| Formula | Space group | Theory | Remark | ΔE$_{mix}$ vs. Pmmn Ta$_2$O$_5$ and Pmmn Nb$_2$O$_5$ [meV per atom] |
|---|---|---|---|---|
| TaNbO5 | Pmn21 | MACE-MPA-0 (machine-learned potential) | doubtful | 4.526 |
| monoclinic ordered Ta$_{1.5}$Nb$_{0.5}$O$_5$ | Pm | r²SCAN+D3(BJ) | doubtful: it includes the strain energy of another functional's geometry | 1.160 |